Simulation summary

rev-vdW-DF2 run on rhombohedral GeCrTe₃ (space group R3̄, #148), 2D slab, 2 monolayers finished: electron affinity χ = 4.86 eV
PBEsol run on orthorhombic molybdenum mononitride (space group Amm2, #38), W-on-Mo substitution, 12.5% W doping, -3% biaxial strain in the (101̄0) plane finished: density of states within about 0.4 eV of the Fermi energy = 0.507 states/eV per atom
PET-MAD-S 1.6 (machine-learned potential) run on monoclinic Na₂Bi₂S₃Te (space group Cm, #8), (010) face, thickness t = 8.3 Å finished: γ_surf = 0.36 J/m^2
rVV10 run on MnCrAl2O4Cl4 (space group Fmm2) finished: a = 6.510 angstrom, lattice parameter b = 7.431 angstrom, unit-cell parameter c = 15.56 angstrom, theoretical density = 3.236 g cm⁻³, average nearest-neighbor distance = 2.049 angstrom, mean spacing of neighbouring layers = 7.780 angstrom
LDA run on trigonal PbSnSe₃ (space group P3m1, #156), 2D slab, 2 monolayers (remark: doubtful) finished: work function φ = 5.67 eV
LDA run on zinc-blende gallium arsenide, (110) face, thickness t = 16.3 Å finished: γ_surf = 0.81 J/m^2; vs experiment: surface energy 0.76 J/m² ((110) face, fracture surface energy)
r2SCAN+D3(BJ) run on tetragonal Th₂O₂SeS (space group P4mm, #99) (remark: doubtful: it includes the strain energy of another functional's geometry) finished: ThOSe–ThOS mixing energy (P4/nmm endmembers as reference) = 10.39 meV atom⁻¹
r2SCAN run on PbSiGe2 (space group P-4m2), neutral Pb interstitial, 32-atom cell, from the pure elements (remark: doubtful: it includes the strain energy of another functional's geometry) finished: formation energy E_f = 3.12 eV